Relaxed structures from a DFT study of a free-standing (001) film of 6 cation layers cut from polar orthorhombic (Pca21) HfO2; polar axis c, with 1 HCl taken up on each face per 26 Å² cell, faces named by its polarization as cut

They can include metastable forms, forms that only their symmetry keeps from distorting, and reference structures, such as a clean host or a free molecule. Many lattices were held, and may come from another functional. Learned potentials proposed many of the starting structures, and made any amorphous part.

A film (2 Cl, 2 H, 12 Hf and 24 O atoms), relaxed in r2SCAN+rVV10:
40
Lattice="5.0147 0 0 0 5.2247 0 0 0 30.8" pbc="T T F"
Cl 2.443 0.553 6.98
H 0.242 4.23 7.007
O 0.078 4.413 7.936
O 4.808 1.889 8.074
Hf 1.054 0.733 8.942
Hf 4.023 3.247 9.234
O 2.479 1.984 9.941
O 2.541 4.578 9.993
O 0.008 4.711 10.436
O 0.028 2.099 10.616
Hf 3.555 0.734 11.373
Hf 1.469 3.386 11.409
O 2.928 2.462 12.43
O 2.089 5.092 12.462
O 4.58 0.691 13.156
O 0.415 3.324 13.167
Hf 3.954 2.419 14.206
Hf 1.042 5.038 14.221
O 2.467 1.1 15.1
O 2.532 3.708 15.095
O 0.024 1.2 15.619
O 4.971 3.81 15.625
Hf 1.448 2.487 16.51
Hf 3.549 5.101 16.501
O 2.045 4.237 17.538
O 2.94 1.608 17.554
O 0.422 2.429 18.281
O 4.55 5.026 18.289
Hf 3.974 1.531 19.336
Hf 1.042 4.169 19.318
O 2.532 2.841 20.127
O 2.459 0.226 20.225
O 0.033 0.314 20.762
O 5.01 2.925 20.762
Hf 3.513 4.168 21.486
Hf 1.485 1.664 21.756
O 2.859 0.481 22.711
O 2.424 3.109 22.663
H 3.422 0.905 23.398
Cl 0.168 1.681 23.82

A film (2 Cl, 2 H, 12 Hf and 24 O atoms), relaxed in r2SCAN+rVV10:
40
Lattice="5.0147 0 0 0 5.2247 0 0 0 30.8" pbc="T T F"
Cl 2.448 0.575 7.016
H 0.236 4.261 7.04
O 0.077 4.44 7.971
O 4.818 1.915 8.107
Hf 1.059 0.754 8.978
Hf 4.028 3.268 9.269
O 2.486 2.004 9.978
O 2.546 4.598 10.03
O 0.015 4.731 10.471
O 0.033 2.118 10.651
Hf 3.561 0.753 11.41
Hf 1.474 3.405 11.447
O 2.925 2.471 12.472
O 2.105 5.101 12.504
O 4.595 0.714 13.19
O 0.411 3.348 13.2
Hf 3.96 2.433 14.245
Hf 1.047 5.055 14.259
O 2.473 1.113 15.139
O 2.536 3.719 15.142
O 0.028 1.217 15.658
O 4.981 3.824 15.661
Hf 3.555 5.106 16.541
Hf 1.452 2.503 16.555
O 2.92 1.589 17.6
O 2.088 4.222 17.611
O 0.417 2.465 18.328
O 4.611 5.059 18.297
Hf 3.981 1.531 19.354
Hf 1.053 4.183 19.39
O 2.54 2.818 20.149
O 2.522 0.205 20.33
O 0.039 0.336 20.77
O 4.993 2.931 20.823
Hf 1.52 1.667 21.532
Hf 3.566 4.182 21.822
O 2.314 3.017 22.693
O 2.579 0.492 22.831
H 2.74 0.671 23.761
Cl 4.955 4.361 23.784

A film (2 Cl, 2 H, 12 Hf and 24 O atoms), relaxed in r2SCAN+rVV10:
40
Lattice="5.0147 0 0 0 5.2247 0 0 0 30.8" pbc="T T F"
Cl 2.331 0.741 6.988
H 4.213 5.114 7.302
O 4.721 4.708 8.03
O 4.956 2.105 8.108
Hf 0.994 0.771 9.02
Hf 3.983 3.272 9.303
O 2.477 1.997 10.016
O 2.472 4.601 10.03
O 4.985 4.653 10.552
O 0.016 2.039 10.662
Hf 3.524 0.716 11.445
Hf 1.441 3.361 11.474
O 2.912 2.44 12.5
O 2.067 5.059 12.53
O 4.554 0.655 13.227
O 0.4 3.281 13.236
Hf 3.933 2.383 14.278
Hf 1.018 5.003 14.289
O 2.444 1.064 15.168
O 2.508 3.67 15.173
O 0.001 1.165 15.691
O 4.952 3.772 15.691
Hf 1.424 2.453 16.585
Hf 3.526 5.056 16.571
O 2.894 1.541 17.628
O 2.057 4.174 17.64
O 4.58 5.006 18.327
O 0.391 2.412 18.358
Hf 3.953 1.48 19.383
Hf 1.025 4.132 19.42
O 2.511 2.767 20.178
O 2.494 0.155 20.358
O 0.011 0.285 20.799
O 4.964 2.879 20.852
Hf 1.492 1.616 21.561
Hf 3.538 4.131 21.851
O 2.285 2.967 22.722
O 2.553 0.442 22.859
H 2.713 0.621 23.789
Cl 4.928 4.311 23.812
